Ga₄La₃Ca (space group P4/mmm) was studied in DFT-r2SCAN, where its DOS(EF) equals 0.66 per eV per atom.

Within DFT-r2SCAN, SrCa2LaCu (space group P4/mmm) is found to have a formation enthalpy of 0.02 eV atom⁻¹.

PdYGe₃ (space group Cmmm) was studied in DFT-r2SCAN, where its imaginary dielectric function ε2 (interband only) at 0.5 eV equals 35, its imaginary dielectric function ε2 (interband only) at 0.75 eV equals 31, its imaginary dielectric function ε2 (interband only) at 1 eV equals 36, its imaginary dielectric function ε2 (interband only) at 1.25 eV equals 26, its imaginary dielectric function ε2 (interband only) at 1.5 eV equals 24 and its imaginary dielectric function ε2 (interband only) at 2 eV equals 19.

Iridium-193 Mössbauer spectra of AlIr₄Ca₂Ge₃ (space group P4̄m2) was studied in DFT-r2SCAN, where its average isomer shift relative to Ir metal equals 0.37 mm/s.

Within r²SCAN+U, CeCmCl₅ (space group P2₁/m) is found to have a conduction-band effective mass of 16.00 m_0.

Within r²SCAN+rVV10, C₁₃H₁₂ClNO₃S (space group P1̄) is found to have an atomic volume of 10.3 Å3/atom.

Within DFT-r2SCAN, TcThAsN (space group P4/nmm) is found to have an electric field gradient Vzz at Th of 14.2 ×10²¹ V/m², a thorium electric field gradient (EFG) asymmetry parameter of 0.00, a Th quadrupolar coupling magnitude of 1068 MHz, a highest NQR transition frequency for Th of 320 MHz, an electric field gradient Vzz at Tc of 3.23 ×10²¹ V/m² and a technetium electric field gradient (EFG) asymmetry parameter of 0.00.

Within DFT-r2SCAN, ZnTa₂C (space group P6₃/mmc) is found to have a free-carrier plasma energy without interband screening of 2.82 eV, a minimum unscreened plasma energy over polarizations of 2.70 eV, a lowest-energy plasmon of 20.26 eV, a percentage of solar radiation absorbed by an opaque slab of 46 %, a visible transmittance T_vis at a film thickness of 10 nm of 24 % and a spectral width of the indefinite-permittivity range of 0.00 eV.

Within DFT-HSE06, C12H10Br2N2Zn (space group P-1) is found to have a computed minimum direct band gap of 2.97 eV and a computed band gap with SOC of 2.84 eV.

Within DFT-r2SCAN, Zn₂La₂Ge (space group C2/m) is found to have a magnetization of 0.083 T and a Fermi-level spin polarization of -1 %.

Within DFT-r2SCAN, AgRuY₂C (space group P4/mmm) is found to have a shear modulus of 58.9 GPa, a Young's modulus E of 151 GPa, a transverse contraction ratio of 0.28, a calculated density of 6.87 g/cm³, a hydrostatic bulk modulus of 112 GPa and a universal anisotropy factor AU of 1.8.

Within DFT-HSE06, ussingite (Na₂AlSi₃O₉H) is found to have a computed VBM–CBM gap of 6.52 eV.